{"compound": "HCOOH* → HCO* + OH* on Co(0001)", "method": "RPBE//rev-vdW-DF2", "remark": "not checked against measurements", "energy of reaction with all species adsorbed separately [eV]": 0.14}
{"compound": "a-InGaZnO (In:Ga:Zn = 4:2:3)", "system": "O atom (bonded to 3 In and 1 Zn; 2.67 Å from the defect) at interstitial H (charge -1; as H on metal; nearest metals In at 1.7 Å, In at 2.1 Å, Zn at 2.9 Å, Ga at 3.0 Å and In at 3.1 Å)", "method": "LAK on r2SCAN geometries", "remark": "such values missed their lab check; a learned potential made the glass; usually not the lowest form at this charge", "C_Q (e²qQ/h) of ¹⁷O [MHz]": -2.09}
{"compound": "a single Mo adatom on bare TiN(111), ending in Ti", "method": "transition-state theory on r2SCAN+rVV10 with rev-vdW-DF2's prefactor", "remark": "this method missed its lab check on barriers; the program warned about an electronic state; the slab's magnetism may be an artefact", "surface-diffusion hop rate per path, lowest-barrier direction, 25 °C [s⁻¹]": 1.4e+09, "surface-diffusion hop rate per path, lowest-barrier direction, 100 °C [s⁻¹]": 6.4e+09, "surface-diffusion hop rate per path, lowest-barrier direction, 250 °C [s⁻¹]": 3.6e+10, "surface-diffusion hop rate per path, lowest-barrier direction, 400 °C [s⁻¹]": 9.2e+10}
{"compound": "4H-carborundum", "system": "vacancy–F defect pair (V_C–F_C), 4H polytype, charge +2, spin 1/2, on the quasi-cubic site of C and the quasi-cubic site of C, about C1 symmetry, nucleus: Si with 4 C at 1.88 to 1.89 Å, 6.26 Å from the atom with the most spin", "method": "DD-PBE0 on HSE06 geometries", "local spin population from Voronoi analysis [electrons]": 0.014}
{"compound": "the reaction Mo(OH)* → MoO* + H* on Si-terminated Mo5Si3(110)", "method": "RPBE//rev-vdW-DF2", "remark": "the barrier may be too low, as DFT didn't follow the whole path", "activation energy (Ea) relative to the adsorbed reactant state [eV]": 1.15}
{"compound": "gas-phase dissociative electron attachment e⁻ + AsH2(OMe) → AsH2 + OCH3⁻", "method": "r2SCAN-D4//ωB97X-D3(BJ)", "remark": "not checked against measurements", "reaction threshold energy from thermochemistry at 0 K [eV]": 1.20}
{"compound": "a free-standing (-111) film of 6 cation layers cut from monoclinic (P21/c) HfO2", "system": "bare", "method": "r2SCAN+rVV10", "remark": "not checked against measurements", "surface energy σ (mean of both faces) [J m-2]": 1.5, "relative energy ΔE referenced to monoclinic P21/c bulk [meV per cation]": 340.8, "unsigned vacuum potential jump ΔV_vac between opposite faces [eV]": 0.00}
{"compound": "melt-quenched amorphous InGaZnO4 (quench rate 270 K/ps)", "system": "Zn atom (bonded to 4 O; 3.25 Å from the defect) at interstitial H (charge +1; as a hydroxyl; nearest metals Zn at 2.3 Å, In at 2.6 Å, Ga at 2.6 Å, Zn at 2.7 Å and In at 3.0 Å)", "method": "r²SCAN", "remark": "such values missed their lab check; a learned potential made the glass; the sign means little, as η is near 1", "C_Q(⁶⁷Zn) [MHz]": -18.4, "EFG asymmetry parameter η": 0.93}